Computed values

a-Ga–As–Se (11.5 at.% Ga, 39 at.% As and 49.5 at.% Se) was studied in r²SCAN+D3 (remark: a learned potential made the glass), where its calculated gap without tail states equals 1.61 eV.

a-Ge–As–Sb–Te–Se (6 at.% Ge, 37 at.% As, 17 at.% Sb, 18 at.% Te and 22 at.% Se) was studied in hybrid DFT (HSE06) (remark: a learned potential made the glass), where its calculated gap without tail states equals 1.53 eV.

a-As–Sb–Te (23 at.% As, 24 at.% Sb and 53 at.% Te) was studied in hybrid DFT (HSE06) (remark: a learned potential made the glass), where its calculated gap without tail states equals 1.23 eV.

amorphous Ge30As11Si10Se49 was studied in hybrid DFT (HSE06) (remark: a learned potential made the glass), where its calculated gap without tail states equals 1.95 eV.